Crystal	Symmetry	System	Functional	Result
LiV₂ReO₉	P2	-	DFT-r2SCAN	calculated energy gap 2.29 eV
Rb₂SrCr₂O₈	R3̄m	-	DFT-r2SCAN	magnetization M 0.00 μB/atom
NiAs-type NiTe	-	-	r2SCAN+rVV10	magnetization M 0.00 μB/atom
Y₂SO₆	C2/c	temperature: 300	Boltzmann equation in PET-MAD, on a structure that the potential relaxed and DFT didn't	relative coherence contribution to the lattice thermal conductivity at 300 K (BTE, machine-learned potential) 8 %; proportion of heat-carrying phonon scattering due to 4-phonon interactions at 300 K (Peierls-Boltzmann equation, machine-learning force field) 7 %; MFP below which phonons contribute 50% of κ_lat at 300 K (ML potential, BTE) 9.2 nm
Hg3TeS2	Imm2	-	r2SCAN+rVV10	magnetization M 0.00 μB/atom
BaAg₂Tl	C2/m	-	DFT-PBEsol	crystallographic density D_x 8.27 g/cm³; density of states at the Fermi level 0.48 per eV per atom
MoSeS	P6₃mc	-	a calculation of effective masses (r2SCAN on HSE06+D3's structure, without spin-orbit coupling)	m_h* along the lightest direction 0.62 mₑ; m_h* along the heaviest direction 1.18 mₑ; vertical energy spacing from the valence band edge to the next band below 0.82 eV; smallest splitting between the lowest and next conduction bands near the conduction band minimum 0.71 eV; closest approach in energy of the top valence band to the next lower band around the VBM 0.34 eV
CaPt2B	P6222	-	r2SCAN, for the best-conducting or the mean polarisation	first plasmon energy E_p (best-conducting or mean polarisation) 11.13 eV
BaScO₂F	P4/mmm	-	HSE06+D3	magnetization M 0.00 μB/atom
PdSn₄	Ccce	-	DFT-r2SCAN	magnetization M 0.00 μB/atom
Li₂PdSi	F4̄3m	-	DFT-r2SCAN	spectral width of the transparent region above the lowest plasmon frequency 0.00 eV; width of the hyperbolic energy window 0.00 eV; C* 23; lightness in CIE L*a*b* colour space 94; CIELAB a* -4; CIE 1976 colour parameter b* 23
Sc3AlO	Pm-3m	-	DFT-r2SCAN	r2SCAN electron-phonon resistivity at 300 K in the lowest-resistivity direction 31.52 μΩ-cm
2H-LiNbSe2	P63/mmc	-	DFT-r2SCAN	formation energy from the elements -1.24 eV/atom
K₂AcClF₄	P4/mmm	-	r2SCAN+rVV10	calculated energy gap 5.69 eV
CsKCO₃	P6₃/mmc	-	DFT-r2SCAN	formation energy from the elements -1.90 eV/atom
ThC	Fm3̄m	-	PET-OMat	MLIP-predicted thermal pressure coefficient αK_T at 300 K 3.80 MPa/K